When ordered Hf₀.₂₅Zr₀.₇₅ (112̄0) (space group P6̄m2, hexagonal) (film 6.4 angstroms in thickness) is calculated with GGA-PBEsol, the vacuum work function is 3.34 eV.

We ran GGA-PBEsol on the (101) surface of L10 MnGa (space group P4/mmm) (8.7 Å film) and found that its average DOS within approximately ±0.2 eV of the Fermi level is 0.647 states/eV per atom, its spin polarisation in the vicinity of the Fermi level is -28.43 % and its maximum atom-resolved spin moment is 3.184 μ_B.

We ran GGA-PBEsol on NiCoSi₂ (100) (space group P2₁, monoclinic) (film 13.2 angstroms in thickness) and found that its surface formation energy is 2.18 J/m2.

We ran GGA-PBE on SnCu₂Ag (100) (space group Pmn2₁, orthorhombic) (film 6.7 angstroms in thickness) and found that its vacuum work function is 4.62 eV.